Computed values

an adatom of S on free-standing monolayer 2H-WSe2; DFT-HSE06; most stable charge with Fermi level in mid gap: 0.00 e; only stable charge: 0.00 e
In_W in free-standing monolayer 2H-WS2; rev-vdW-DF2; most stable charge with Fermi level in mid gap: 0.00 e
Ta_Mo in free-standing monolayer 2H-MoS2; r2SCAN+rVV10; most stable charge with Fermi level in mid gap: -1 e
Au on Mo's site in free-standing monolayer 2H-MoTe2; dielectric-dependent range-separated hybrid r2SCAN; most stable charge with Fermi level in mid gap: 0.00 e; highest stable charge: 1 e; lowest stable charge: -1 e
Ag_Pt point defect in suspended monolayer 1T-PtSe2; r2SCAN+rVV10; most stable charge with Fermi level in mid gap: 0.00 e
Y_N in free-standing monolayer h-BN; dielectric-dependent range-separated hybrid r2SCAN; most stable charge with Fermi level in mid gap: 0.00 e; highest stable charge: 2 e; lowest stable charge: -1 e
isolated Hf adatom on an unsupported InSe monolayer; r2SCAN+rVV10; most stable charge with Fermi level in mid gap: 0.00 e
substrate-free 1L 2H-MoSe2 containing an intralayer Co interstitial; r2SCAN+rVV10; most stable charge with Fermi level in mid gap: 0.00 e